DFT (PBEsol) gives non-crystalline Ni₄₅Al₃₀C₂₅ (melt-quenched) (remark: some light atoms bonded to each other; not fully relaxed; a learned potential made the glass) a typical distance from C to the nearest C of 1.40 Å, a typical distance from C to the nearest Al of 2.16 Å, a typical distance from C to the nearest Ni of 1.91 Å, a typical distance from Al to the nearest Al of 2.74 Å, a typical distance from Al to the nearest Ni of 2.38 Å and a typical distance from Ni to the nearest Ni of 2.46 Å.